Compound & Functional & Remark & Adsorption energy from the free atom (negative if bound) [eV] \\
\hline
single W adatom on Ta(110) with Mn in a quarter of its top layer & RPBE & the same calculation in r2SCAN+rVV10 missed its lab check on metal adatoms; the clean slab's structure differs between functionals; the added element's arrangement is assumed & -6.288 \\
atomic Pd on a single ZrS2 sheet (1T polytype, isolated adatom) & rev-vdW-DF2 & the same calculation in r2SCAN+rVV10 missed its lab check on metal adatoms & -3.668 \\
isolated W adatom on W(110) with in-surface Au at a concentration of 1/4 ML & r²SCAN+rVV10 & this method missed its lab check on metal adatoms; the added element's arrangement is assumed & -6.813 \\
single adsorbed zirconium atom on bare (0001)-oriented theta-TaN terminated by its tantalum plane & RPBE & the same calculation in r2SCAN+rVV10 missed its lab check on metal adatoms & -5.698 \\
isolated P adatom on the bare GaN(10-10) surface & rev-vdW-DF2 & not checked against measurements & -2.958 \\
atomic V on a single HfS2 sheet (1T polytype, isolated adatom) & GGA-PBEsol & the same calculation in r2SCAN+rVV10 missed its lab check on metal adatoms & -4.478 \\
single palladium atom on the (110) face of copper & GGA-PBEsol & the same calculation in r2SCAN+rVV10 missed its lab check on metal adatoms & -4.322 \\
a single Na adatom on monolayer WS2 & HSE06+D3(BJ)//r²SCAN+rVV10 & the same calculation in r2SCAN+rVV10 missed its lab check on metal adatoms & -0.984 \\
single Al atom adsorbed on the Ag(111) surface at a biaxial tensile strain of 1.5% & RPBE & the same calculation in r2SCAN+rVV10 missed its lab check on metal adatoms & -2.055 \\
single Cu atom adsorbed on a pseudomorphic Co bilayer on Rh(111) & RPBE & the same calculation in r2SCAN+rVV10 missed its lab check on metal adatoms; the adatom is metastable, as it's lower once it enters or rearranges the surface; the added element's arrangement is assumed & -2.523 \\
single Ti adatom on Ru(0001) with both in-plane lattice constants reduced by 1.5% & RPBE & the same calculation in r2SCAN+rVV10 missed its lab check on metal adatoms & -5.545 \\
single Ir adatom on monolayer h-BN under 3% of biaxial tension & r²SCAN+rVV10 & this method missed its lab check on metal adatoms; functionals disagree on its spin & -1.248 \\
single nitrogen atom on the (100) face of aluminum & r²SCAN+rVV10 & not checked against measurements & -5.989 \\
atomic Pb on a single SnS2 sheet (1T polytype, isolated adatom) & r²SCAN+rVV10 & this method missed its lab check on metal adatoms & -2.257 \\
single palladium atom on the (111) face of iridium & GGA-PBEsol & the same calculation in r2SCAN+rVV10 missed its lab check on metal adatoms & -3.969 \\
single Al atom adsorbed on the Ti(0001) surface at a biaxial tensile strain of 3% & GGA-PBEsol & the same calculation in r2SCAN+rVV10 missed its lab check on metal adatoms; the program warned about an electronic state & -3.825 \\